Within r²SCAN, ScVCoB$_6$ (scandium vanadium cobalt boride) (Pbam) is found to have a G of 213 GPa and a Young's modulus E of 500 GPa.
Within r²SCAN, the Ti-Mn-Fe compound Ti$_2$Mn$_3$Fe (P6$_3$/mmc) is found to have a V/N of 13 Å³ per atom.
Within r²SCAN, TiW2Ni (Pmma) is found to have a maximum on-site magnetic moment of 0.33 μB, a saturation magnetization of 0.00 T and an abs((N_↑ − N_↓)/(N_↑ + N_↓)) at E$_F$ of 0.00 %.
Within HSE06, CsK6NaGe4Si4 (Pbca) is found to have a theoretical E$_g$ (direct) of 2.22 eV and a theoretical band gap with SOC of 2.20 eV.